{"formula": "an isolated pair of neutral Al and Tc atoms", "case": "lowest electronic state found, relative to the separate atoms", "xc": "scalar-relativistic Hartree-Fock", "remark": "not checked against measurements", "E_int at R = 0.2 Å [eV]": 10273.4, "E_int at R = 0.25 Å [eV]": 6300.5, "E_int at R = 0.3 Å [eV]": 4115.1, "E_int at R = 0.35 Å [eV]": 2845.2, "E_int at R = 0.4 Å [eV]": 2052.5, "E_int at R = 0.45 Å [eV]": 1491.8}
{"formula": "an isolated pair of neutral P and Te atoms", "case": "lowest electronic state found, relative to the separate atoms", "xc": "scalar-relativistic r²SCAN", "remark": "not checked against measurements", "E_int at R = 0.25 Å [eV]": 8247.9, "E_int at R = 0.3 Å [eV]": 5507.7, "E_int at R = 0.35 Å [eV]": 3791.7, "E_int at R = 0.4 Å [eV]": 2666.4, "E_int at R = 0.45 Å [eV]": 1930.9, "E_int at R = 0.5 Å [eV]": 1440.4}
{"formula": "an isolated pair of neutral Sc and Ir atoms", "case": "lowest electronic state found, relative to the separate atoms", "xc": "scalar-relativistic MP2", "remark": "not checked against measurements; lacks spin-orbit coupling, which matters here; far from CCSD(T), as second order isn't enough", "E_int at R = 1.4 Å [eV]": 10.60, "E_int at R = 1.5 Å [eV]": 2.473, "E_int at R = 1.6 Å [eV]": -2.387, "E_int at R = 1.8 Å [eV]": -6.493}
{"formula": "Ne–Al pair (neutral atoms, isolated)", "case": "lowest electronic state found, relative to the separated-atom limit", "xc": "scalar-relativistic LDA", "remark": "not checked against measurements", "E_int at R = 2.6 Å [eV]": -0.011, "E_int at R = 2.8 Å [eV]": -0.038, "E_int at R = 3 Å [eV]": -0.044}
{"formula": "an isolated pair of neutral O and P atoms", "case": "lowest electronic state found, relative to the separate atoms", "xc": "scalar-relativistic r²SCAN", "remark": "not checked against measurements", "E_int at R = 0.8 Å [eV]": 68.21, "E_int at R = 0.9 Å [eV]": 34.36, "E_int at R = 1 Å [eV]": 14.82, "E_int at R = 1.1 Å [eV]": 3.907, "E_int at R = 1.2 Å [eV]": -1.937, "E_int at R = 1.3 Å [eV]": -4.821}
{"formula": "an isolated pair of neutral Cu and La atoms", "case": "lowest electronic state found, relative to the separate atoms", "xc": "scalar-relativistic ωB97M-V", "remark": "not checked against measurements", "E_int at R = 1.3 Å [eV]": 38.00, "E_int at R = 1.4 Å [eV]": 24.02, "E_int at R = 1.5 Å [eV]": 14.98, "E_int at R = 1.6 Å [eV]": 9.146, "E_int at R = 1.8 Å [eV]": 2.965, "E_int at R = 2 Å [eV]": 0.377}
{"formula": "Al–Y pair (neutral atoms, isolated)", "case": "lowest electronic state found, relative to the separated-atom limit", "xc": "scalar-relativistic LDA", "remark": "not checked against measurements", "E_int at R = 1.1 Å [eV]": 71.36, "E_int at R = 1.2 Å [eV]": 47.57, "E_int at R = 1.3 Å [eV]": 31.38, "E_int at R = 1.4 Å [eV]": 20.66, "E_int at R = 1.5 Å [eV]": 13.61, "E_int at R = 1.6 Å [eV]": 8.933}
{"formula": "an isolated pair of neutral Cr and I atoms", "case": "lowest electronic state found, relative to the separate atoms", "xc": "scalar-relativistic PBE0", "remark": "not checked against measurements", "E_int at R = 0.3 Å [eV]": 8057.8, "E_int at R = 0.35 Å [eV]": 5447.6, "E_int at R = 0.4 Å [eV]": 3832.6, "E_int at R = 0.45 Å [eV]": 2776.3, "E_int at R = 0.5 Å [eV]": 2025.6, "E_int at R = 0.6 Å [eV]": 1097.4}
{"formula": "an isolated pair of neutral Ti and Ni atoms", "case": "lowest electronic state found, relative to the separate atoms", "xc": "scalar-relativistic r²SCAN", "remark": "not checked against measurements", "E_int at R = 0.2 Å [eV]": 11325.4, "E_int at R = 0.25 Å [eV]": 6887.0, "E_int at R = 0.3 Å [eV]": 4414.1, "E_int at R = 0.35 Å [eV]": 2983.2, "E_int at R = 0.4 Å [eV]": 2111.1, "E_int at R = 0.45 Å [eV]": 1535.4}
{"formula": "Ge–Sr pair (neutral atoms, isolated)", "case": "lowest electronic state found, relative to the separated-atom limit", "xc": "scalar-relativistic PBE0", "remark": "not checked against measurements", "E_int at R = 2.2 Å [eV]": 0.929, "E_int at R = 2.4 Å [eV]": -0.379, "E_int at R = 2.6 Å [eV]": -1.179}
{"formula": "an isolated pair of neutral Cr and Hg atoms", "case": "lowest electronic state found, relative to the separate atoms", "xc": "scalar-relativistic r²SCAN", "remark": "not checked against measurements", "E_int at R = 0.3 Å [eV]": 10601.7, "E_int at R = 0.35 Å [eV]": 7054.9, "E_int at R = 0.4 Å [eV]": 4805.3, "E_int at R = 0.45 Å [eV]": 3382.9, "E_int at R = 0.5 Å [eV]": 2451.2, "E_int at R = 0.6 Å [eV]": 1346.6}
{"formula": "La–Os pair (neutral atoms, isolated)", "case": "lowest electronic state found, relative to the separated-atom limit", "xc": "scalar-relativistic ωB97M-V", "remark": "not checked against measurements; lacks spin-orbit coupling, which matters here", "E_int at R = 1.1 Å [eV]": 193.1, "E_int at R = 1.2 Å [eV]": 117.4, "E_int at R = 1.3 Å [eV]": 70.34, "E_int at R = 1.4 Å [eV]": 40.86, "E_int at R = 1.5 Å [eV]": 22.29, "E_int at R = 1.6 Å [eV]": 10.68}
{"formula": "H–Cr pair (neutral atoms, isolated)", "case": "lowest electronic state found, relative to the separated-atom limit", "xc": "scalar-relativistic PBE0", "remark": "not checked against measurements", "E_int at R = 0.05 Å [eV]": 4865.1, "E_int at R = 0.07 Å [eV]": 3093.4, "E_int at R = 0.1 Å [eV]": 1840.3, "E_int at R = 0.125 Å [eV]": 1303.1, "E_int at R = 0.15 Å [eV]": 971.9, "E_int at R = 0.2 Å [eV]": 594.1}
{"formula": "an isolated pair of neutral Au atoms", "case": "lowest electronic state found, relative to the separate atoms", "xc": "scalar-relativistic r²SCAN", "remark": "not checked against measurements", "E_int at R = 0.45 Å [eV]": 8152.3, "E_int at R = 0.5 Å [eV]": 5653.2, "E_int at R = 0.6 Å [eV]": 2936.1, "E_int at R = 0.7 Å [eV]": 1643.1, "E_int at R = 0.8 Å [eV]": 959.1, "E_int at R = 0.9 Å [eV]": 578.8}
{"formula": "O–Zn pair (neutral atoms, isolated)", "case": "lowest electronic state found, relative to the separated-atom limit", "xc": "scalar-relativistic MP2", "remark": "not checked against measurements", "E_int at R = 0.4 Å [eV]": 927.0, "E_int at R = 0.45 Å [eV]": 646.2, "E_int at R = 0.5 Å [eV]": 460.3, "E_int at R = 0.6 Å [eV]": 248.3, "E_int at R = 0.7 Å [eV]": 142.8, "E_int at R = 0.8 Å [eV]": 85.02}
{"formula": "Mg–Lu pair (neutral atoms, isolated)", "case": "lowest electronic state found, relative to the separated-atom limit", "xc": "scalar-relativistic r²SCAN", "remark": "not checked against measurements", "E_int at R = 0.6 Å [eV]": 672.1, "E_int at R = 0.7 Å [eV]": 388.5, "E_int at R = 0.8 Å [eV]": 239.5, "E_int at R = 0.9 Å [eV]": 156.1, "E_int at R = 1 Å [eV]": 104.6, "E_int at R = 1.1 Å [eV]": 70.91}
{"formula": "Pd–W pair (neutral atoms, isolated)", "case": "lowest electronic state found, relative to the separated-atom limit", "xc": "scalar-relativistic r²SCAN", "remark": "not checked against measurements", "E_int at R = 0.4 Å [eV]": 7666.3, "E_int at R = 0.45 Å [eV]": 5303.5, "E_int at R = 0.5 Å [eV]": 3740.8, "E_int at R = 0.6 Å [eV]": 2009.3, "E_int at R = 0.7 Å [eV]": 1146.4, "E_int at R = 0.8 Å [eV]": 666.3}
{"formula": "Mo–Re pair (neutral atoms, isolated)", "case": "lowest electronic state found, relative to the separated-atom limit", "xc": "scalar-relativistic ωB97M-V", "remark": "not checked against measurements; lacks spin-orbit coupling, which matters here", "E_int at R = 1.8 Å [eV]": 0.007, "E_int at R = 2 Å [eV]": -1.480}
{"formula": "V–Zr pair (neutral atoms, isolated)", "case": "lowest electronic state found, relative to the separated-atom limit", "xc": "scalar-relativistic PBE0", "remark": "not checked against measurements", "E_int at R = 0.6 Å [eV]": 881.6, "E_int at R = 0.7 Å [eV]": 520.3, "E_int at R = 0.8 Å [eV]": 302.5, "E_int at R = 0.9 Å [eV]": 177.9, "E_int at R = 1 Å [eV]": 107.8, "E_int at R = 1.1 Å [eV]": 64.60}
{"formula": "Zr–La pair (neutral atoms, isolated)", "case": "lowest electronic state found, relative to the separated-atom limit", "xc": "scalar-relativistic PBE0", "remark": "not checked against measurements", "E_int at R = 1.4 Å [eV]": 49.74, "E_int at R = 1.5 Å [eV]": 31.66, "E_int at R = 1.6 Å [eV]": 19.57, "E_int at R = 1.8 Å [eV]": 5.816, "E_int at R = 2 Å [eV]": -0.088, "E_int at R = 2.2 Å [eV]": -2.185}
{"formula": "Cr–Hf pair (neutral atoms, isolated)", "case": "lowest electronic state found, relative to the separated-atom limit", "xc": "scalar-relativistic CCSD(T)", "remark": "not checked against measurements; lacks spin-orbit coupling, which matters here", "E_int at R = 1 Å [eV]": 119.4, "E_int at R = 1.1 Å [eV]": 70.76, "E_int at R = 1.2 Å [eV]": 41.48, "E_int at R = 1.3 Å [eV]": 23.83, "E_int at R = 1.4 Å [eV]": 13.27, "E_int at R = 2 Å [eV]": -0.658}
{"formula": "free pair of neutral boron atoms", "case": "lowest electronic state found, relative to the separated-atom limit", "xc": "scalar-relativistic CCSD(T)", "remark": "not checked against measurements", "E_int at R = 0.6 Å [eV]": 52.93, "E_int at R = 0.7 Å [eV]": 34.85, "E_int at R = 0.8 Å [eV]": 22.65, "E_int at R = 0.9 Å [eV]": 14.04, "E_int at R = 1 Å [eV]": 8.279, "E_int at R = 1.1 Å [eV]": 3.313}
{"formula": "Rh–Hf pair (neutral atoms, isolated)", "case": "lowest electronic state found, relative to the separated-atom limit", "xc": "scalar-relativistic CCSD(T)", "remark": "not checked against measurements; lacks spin-orbit coupling, which matters here; less sure, as one determinant describes the pair poorly", "E_int at R = 1.2 Å [eV]": 75.18}
{"formula": "Ga–Sb pair (neutral atoms, isolated)", "case": "lowest electronic state found, relative to the separated-atom limit", "xc": "scalar-relativistic r²SCAN", "remark": "not checked against measurements", "E_int at R = 1.3 Å [eV]": 42.69, "E_int at R = 1.4 Å [eV]": 27.36, "E_int at R = 1.5 Å [eV]": 17.38, "E_int at R = 1.6 Å [eV]": 10.78, "E_int at R = 1.8 Å [eV]": 3.494, "E_int at R = 2 Å [eV]": 0.426}
{"formula": "an isolated pair of neutral V and Lu atoms", "case": "lowest electronic state found, relative to the separate atoms", "xc": "scalar-relativistic Hartree-Fock", "remark": "not checked against measurements", "E_int at R = 2.2 Å [eV]": 1.481}
{"formula": "Cu–Ru pair (neutral atoms, isolated)", "case": "lowest electronic state found, relative to the separated-atom limit", "xc": "scalar-relativistic LDA", "remark": "not checked against measurements", "E_int at R = 0.3 Å [eV]": 8097.8, "E_int at R = 0.35 Å [eV]": 5440.0, "E_int at R = 0.4 Å [eV]": 3762.4, "E_int at R = 0.45 Å [eV]": 2688.2, "E_int at R = 0.5 Å [eV]": 1974.6, "E_int at R = 0.6 Å [eV]": 1037.4}
{"formula": "Al–Kr pair (neutral atoms, isolated)", "case": "lowest electronic state found, relative to the separated-atom limit", "xc": "scalar-relativistic ωB97M-V", "remark": "not checked against measurements", "E_int at R = 1.1 Å [eV]": 69.26, "E_int at R = 1.2 Å [eV]": 48.67, "E_int at R = 1.3 Å [eV]": 33.98, "E_int at R = 1.4 Å [eV]": 23.63, "E_int at R = 1.5 Å [eV]": 16.45, "E_int at R = 1.6 Å [eV]": 11.50}
{"formula": "Mg–Br pair (neutral atoms, isolated)", "case": "lowest electronic state found, relative to the separated-atom limit", "xc": "scalar-relativistic ωB97M-V", "remark": "not checked against measurements", "E_int at R = 0.2 Å [eV]": 8041.0, "E_int at R = 0.25 Å [eV]": 5049.1, "E_int at R = 0.3 Å [eV]": 3304.3, "E_int at R = 0.35 Å [eV]": 2243.3, "E_int at R = 0.4 Å [eV]": 1581.2, "E_int at R = 0.45 Å [eV]": 1155.0}
{"formula": "an isolated pair of neutral Zn and Ir atoms", "case": "lowest electronic state found, relative to the separate atoms", "xc": "scalar-relativistic Hartree-Fock", "remark": "not checked against measurements; lacks spin-orbit coupling, which matters here", "E_int at R = 1.6 Å [eV]": 13.21, "E_int at R = 1.8 Å [eV]": 5.407, "E_int at R = 2 Å [eV]": 1.949, "E_int at R = 2.2 Å [eV]": 0.500}
{"formula": "Cr–Tl pair (neutral atoms, isolated)", "case": "lowest electronic state found, relative to the separated-atom limit", "xc": "scalar-relativistic ωB97M-V", "remark": "not checked against measurements", "E_int at R = 0.7 Å [eV]": 771.1, "E_int at R = 0.8 Å [eV]": 455.5, "E_int at R = 0.9 Å [eV]": 282.2}
{"formula": "an isolated pair of neutral Co atoms", "case": "lowest electronic state found, relative to the separate atoms", "xc": "scalar-relativistic MP2", "remark": "not checked against measurements", "E_int at R = 0.25 Å [eV]": 7823.4, "E_int at R = 0.3 Å [eV]": 5052.7, "E_int at R = 0.35 Å [eV]": 3443.0, "E_int at R = 0.4 Å [eV]": 2423.0, "E_int at R = 0.45 Å [eV]": 1659.0, "E_int at R = 0.5 Å [eV]": 1153.1}
{"formula": "Cl–Ag pair (neutral atoms, isolated)", "case": "lowest electronic state found, relative to the separated-atom limit", "xc": "scalar-relativistic Hartree-Fock", "remark": "not checked against measurements", "E_int at R = 0.25 Å [eV]": 8498.6, "E_int at R = 0.3 Å [eV]": 5666.8, "E_int at R = 0.35 Å [eV]": 3910.0, "E_int at R = 0.4 Å [eV]": 2728.5, "E_int at R = 0.45 Å [eV]": 1962.8, "E_int at R = 0.5 Å [eV]": 1451.0}